DFT results

[DFT (r2SCAN)] LaRuIrP2 (space group #119): plasma energy = 4.06 eV, rms electron group velocity at E_F = 5.73 ×10⁵ m/s, product of resistivity and mean free path = 17.8 ×10⁻¹⁶ Ω m², minimum plasma frequency = 3.86 eV, maximum plasma frequency = 4.43 eV, ρλ product along the best axis = 13.9 ×10⁻¹⁶ Ω m²
[DFT (r2SCAN)] Zr2NbAl (space group #63): real part of the dielectric function at 633 nm = 2.7, ε_2 at 633 nm = 23
[r²SCAN + spin-orbit coupling] Cu2MgSe2 (space group #4): spin splitting of the valence band = 0.00 meV, conduction-band spin splitting = 0.00 meV
[DFT (r2SCAN)] TiMnRh4Zn2 (space group #123): plasma energy = 3.10 eV, rms electron group velocity at E_F = 3.32 ×10⁵ m/s, product of resistivity and mean free path = 18.1 ×10⁻¹⁶ Ω m², minimum plasma frequency = 2.82 eV, maximum plasma frequency = 3.23 eV, ρλ product along the best axis = 16.6 ×10⁻¹⁶ Ω m²
[DFT (r2SCAN)] Mn2MoAl (space group #225): unscreened Drude ħω_p = 3.29 eV, lowest bulk plasmon energy = 17.85 eV, solar absorptance α_s (opaque) = 49 %, visible transmittance T_vis at a film thickness of 10 nm = 21 %, interband ε_2 averaged over 800–2500 nm = 24
[r²SCAN+rVV10] PbGa2Br4 (space group Cmmm): electron density-of-states effective mass = 0.41 m_e, N_c at 300 K = 6.5e+18 cm⁻³, ΔE to next CB = 0.00 eV, hole effective mass = 0.29 m_e, effective hole mass for density of states calculations = 0.29 m_e, effective DOS N_v (T = 300 K) = 3.9e+18 cm⁻³
[DFT (r2SCAN)] Co2AuSn4 (space group #166): unscreened Drude ħω_p = 4.96 eV, minimum unscreened ħω_p over polarizations = 3.15 eV, lowest bulk plasmon energy = 14.70 eV, solar absorptance α_s (opaque) = 43 %, visible transmittance T_vis at a film thickness of 10 nm = 21 %, energy width ΔE of the hyperbolic window = 0.00 eV
[DFT (r2SCAN)] Sc12Ni5Zn (space group #71): formation enthalpy = -0.32 eV/atom